Simulation summary

[DFT (PBE)] LaOBiS₂, atomically thin sheet, +3% biaxial strain in its plane: energy difference ΔE with respect to the unstrained lattice = 17.96 meV atom⁻¹, mean in-plane stress (σxx + σyy)/2 (negative in compression) = 5.633 N/m